crystal & theory & remark & log10 of the holes per cm³ & supersaturation [eV] \\
\hline
4H-SiC crystal grown in hydrogen (10^−1 bar, 1350 °C, anion share 1) with Al incorporated at 10^18.3 cm⁻³ & r2SCAN & hydrogen from H2 or its compound with the anion, whichever gives it the lower chemical potential & 17.67 & -0.840 \\